DFT results

crystal & space group & theory & result \\
\hline
AgHgPS₄ & Pc, #7 & r²SCAN & electron effective mass at 12° from the a axis 0.29 m_0; effective mass of electrons at an angle of 12° to the normal of the ab plane 0.33 m_0; electron effective mass along the b axis 0.41 m_0 \\
La₂Au₃ZnAl₄ & P-4m2, #115 & r²SCAN & shear modulus μ 44.9 GPa; modulus of elasticity 117 GPa; negative ratio of transverse to axial strain 0.30; ρ 8.40 g/cm³; K 98.3 GPa; A^U 0.34 \\
LaPtAu₂ & C2/c, #15 & r²SCAN & average volume per atom 22 Å^3/atom \\
Ho₃Ru₄Si₁₂ & Cmce, #64 & r²SCAN & enthalpy of formation -0.7 eV per atom \\
K2Ca(TeO3)2 & R-3m & r²SCAN & electron occupation of the 2p subshell per oxygen atom 5.1; O 2p-band center vs. VBM (occupied states) -1.90 eV \\
Ca₄In₃Ge₄ & C2/m, #12 & r²SCAN & partial DOS of Ca 3d states at E_F per eV and Ca atom 0.21; partial DOS of In 5s states at E_F per eV and In atom 0.15; partial DOS of In 5p states at E_F per eV and In atom 0.19; partial DOS of Ge 4s states at E_F per eV and Ge atom 0.045; partial DOS of Ge 4p states at E_F per eV and Ge atom 0.16 \\
Cs₂RbIF₆ & P-1, #2 & r²SCAN & electric field gradient V_zz at Cs 9.54 ×10²¹ V/m²; asymmetry parameter of the electric field gradient at Cs 0.29; magnitude of C_Q(Cs) 0.791 MHz; highest NQR transition frequency for Cs 0.168 MHz; electric field gradient V_zz at Rb -9.79 ×10²¹ V/m²; asymmetry parameter of the electric field gradient at Rb 0.49 \\
Ra₂YbTaO₆ & Fm-3m, #225 & r²SCAN & abs(m_spin) on Yb (SOC) 0.86 Bohr magnetons; net spin moment with SOC 0.91 μB per formula unit \\